First-principles data

We ran r2SCAN ΔSCF on r2SCAN+rVV10 geometries on a surface Mo atom (bonded to 10 Mo, and to N of the adsorbate; 0.1 Å above the adsorbate-free surface's top heavy atom) beside the adsorbed product of the step NMe2* → MeN=CH2* + H* (earlier: NMe2 is adsorbed alone) on clean Mo(110) surface (surface coverage 0.89 nm⁻²) (remark: its lab check passed, but had no case like this; the product may have lower forms) and found that its core-level Mo 3d5/2 binding energy (from the Fermi level, calibrated to one measured line) is 227.82 eV, its core-level Mo 3d5/2 binding-energy shift (relative to the substrate's own line) is -0.07 eV, its initial-state part of the Mo 3d5/2 shift (relative to the substrate's own line) is 0.05 eV and its final-state (screening) part of the Mo 3d5/2 shift (relative to the substrate's own line) is -0.12 eV.